Computed values

- Al6Ga2Ni in Immm: r²SCAN unscreened plasma energy of free electrons 5.09 eV, least unscreened plasma energy over polarisations 4.83 eV, lowest plasmon 15.21 eV, sunlight absorbed by an opaque piece 41 %, daylight through a 10 nm film 9 %, width of hyperbolic range 0.00 eV